{"formula": "ordered Hf0.25Ti0.75C", "sg": "Cmmm", "case": "(021) facet", "xc": "DFT-r2SCAN", "surface energy [J/m²]": 1.8}
{"formula": "Tb2Ni2Zn", "sg": "Immm", "xc": "DFT-r2SCAN", "shear modulus [GPa]": 34, "Young's modulus [GPa]": 90}
{"formula": "theta-dinickel silicide", "sg": "P63/mmc", "case": "gap: HSE06, wavelength: 365, period: 100, width: 30, height: 150", "xc": "Meep, on PBEsol", "wire-grid extinction ratio at 365 nm [dB]": 22.2, "wire-grid transmittance at 365 nm [%]": 66}
{"formula": "Nb3AuAl3", "sg": "Cmcm", "xc": "DFT-r2SCAN", "volume [Å³ per atom]": 17}